When Zn incorporated on the Ga sublattice in Ga1 S1 [R-3m, rhombohedral] (1 in 14) is calculated with PET-OMat-S (machine-learned potential) (remark: doubtful: it includes the strain energy of another functional's geometry), the energy of substitution is 0.57 eV. When In5Al3P3Sb5 [Pm] is calculated with SevenNet-l3i5 (machine-learned potential), the B_0 is 47 GPa. We ran PBE on a two-dimensional structure of Hf1 S3 Se1 Sn1 [Cm, monoclinic] (1 layer) (remark: doubtful) and found that its E_vac − E_VBM is 6.48 eV. When Na1 S2 Y1 (11-20) [R-3m, rhombohedral] (5.9 Å film) is calculated with PBE (remark: doubtful: it includes the strain energy of another functional's geometry), the surface energy per unit area is 0.91 J/m2. We ran vdW-DF on F4 Na1 Y1 (11-20) [R-3m, rhombohedral] (3.8 Å film) and found that its E_vac − E_VBM is 8.26 eV. We ran HSEsol on Sn incorporated on the In sublattice (next to 1 In and 3 Se) in In2 Se1 Te1 [P63mc, hexagonal] (1 in 16) and found that its computed E_gap (HOMO-LUMO) is 0.000 eV. When As incorporated on the Ge sublattice (site 3 of 3) in Ge3 Si5 [R3m, rhombohedral] (1 in 12) is calculated with PBEsol, the energy of substitution is 0.40 eV. We ran HSE06@PBE on ZnTlAlO4 [R3m] and found that its computed band-gap energy is 2.36 eV. When Al substituting for Si in SiSn [R-3m] (1 in 14) is calculated with PBE, the computed largest eigenvalue gap in the neighborhood of the Fermi level is 0.304 eV and the computed E_gap (HOMO-LUMO) is 0.000 eV. We ran PBEsol on B1 Co1 Mo1 [P-62m, hexagonal] and found that its theoretical density is 9.138 g cm⁻³, its mean NN distance is 2.218 Å, its cell parameter a is 5.713 Å, its cell length c is 3.195 Å and its mean nearest-neighbour (NN) distance of cobalt for a coordination number of 12 is 2.415 Å. When a two-dimensional structure of Hf1 S1 Te1 [P3m1, trigonal] (1 layer) is calculated with PBE, the N(E) within ~0.2 eV of E_F is 0.205 states/eV per atom. When Al incorporated on the Si sublattice (site 1 of 2) in coesite (SiO2) [C2/c, monoclinic] (1 in 8) is calculated with r2SCAN, the energy of substitution is 2.55 eV.